DFT results

Q: What does DFT (r2SCAN) give for YGe2 in Cmcm?
A: The magnetic moment per atom is 0.0 μ_B/atom.

Q: What does hybrid DFT (HSE06) give for Y3Zr4O12F in R3?
A: The magnetic moment per atom is 0.0 μ_B/atom.

Task: estimate the DFT (r2SCAN) result for GdAg7V8O8F32 in P1 (remark: the magnetic order is undecided).
Answer: magnetic moment per atom 0.2 μ_B/atom

Q: What does DFT (r2SCAN) give for Ag2HgSiO4 in I-4?
A: The magnetic moment per atom is 0.0 μ_B/atom.

Task: estimate the r2SCANh result for Cu4TiTe4 in I-42m.
Answer: magnetic moment per atom 0.0 μ_B/atom

Q: What does r2SCAN+rVV10 give for AuAlF8 in P-1?
A: The magnetic moment per atom is 0.0 μ_B/atom.

Task: estimate the DFT (r2SCAN) result for ordered In0.5Al0.5F2 in C2/c.
Answer: magnetic moment per atom 0.0 μ_B/atom

Q: What does r2SCAN+rVV10 give for Ba2ThAs2Se in R-3m?
A: The magnetic moment per atom is 0.0 μ_B/atom.

Q: What does DFT (r2SCAN) give for LiAgO in I4/mmm?
A: The magnetic moment per atom is 0.0 μ_B/atom.

Q: What does DFT (r2SCAN) give for Sr6Mo5O20(AsO4) in P-1 (remark: the magnetic order is undecided)?
A: The magnetic moment per atom is 0.0 μ_B/atom.

Q: What does DFT (r2SCAN) give for Ti3B8O6N8 in P21?
A: The magnetic moment per atom is 0.0 μ_B/atom.

Task: estimate the DFT (r2SCAN) result for FeSi16H12 in P-1.
Answer: magnetic moment per atom 0.0 μ_B/atom

Q: What does DFT (r2SCAN) give for Ba2Sc6C3Te6 in P-31m?
A: The magnetic moment per atom is 0.0 μ_B/atom.

Task: estimate the r2SCAN+U result for Sr2TbMoO6 in C2/m (remark: 4f moments left out).
Answer: magnetic moment per atom 0.0 μ_B/atom

Q: What does hybrid DFT (HSE06) give for AlSe in P63/mmc?
A: The magnetic moment per atom is 0.0 μ_B/atom.

Task: estimate the r2SCAN+D4 result for Hf2C in R-3m.
Answer: magnetic moment per atom 0.0 μ_B/atom

Task: estimate the DFT (r2SCAN) result for orthorhombic PdS2.
Answer: magnetic moment per atom 0.0 μ_B/atom

Task: estimate the DFT (r2SCAN) result for NbV27S48 in C2/m.
Answer: magnetic moment per atom 0.6 μ_B/atom

Q: What does DFT (r2SCAN) give for Sr3Cu2F12 in Ia-3d (remark: the magnetic order is undecided)?
A: The magnetic moment per atom is 0.0 μ_B/atom.

Task: estimate the DFT (PBEsol) result for ordered W1.5Mo0.5N3 in P63/mcm.
Answer: magnetic moment per atom 0.0 μ_B/atom

Q: What does DFT (r2SCAN) give for Sc3Ag2Zn2 in I4mm?
A: The magnetic moment per atom is 0.0 μ_B/atom.

Task: estimate the DFT (r2SCAN) result for W17InAs2 in P4/nmm.
Answer: magnetic moment per atom 0.0 μ_B/atom

Task: estimate the DFT (r2SCAN) result for BaSr3Hf2O7S in Cmmm.
Answer: magnetic moment per atom 0.0 μ_B/atom

Q: What does DFT (r2SCAN) give for SrRhAl4 in P4/nbm?
A: The magnetic moment per atom is 0.0 μ_B/atom.